Ti4NbRu3 (Pmmm) was studied in r²SCAN, where its absorption of a small sphere in water (400 to 700 nm) equals 9.3 μm²/μm³ and its absorption of a small sphere in water (700 to 1350 nm) equals 4.4 μm²/μm³.
Y6AsN2S2 (C2/m) was studied in r²SCAN, where its absorption of a small sphere in water (400 to 700 nm) equals 22 μm²/μm³ and its absorption of a small sphere in water (700 to 1350 nm) equals 11 μm²/μm³.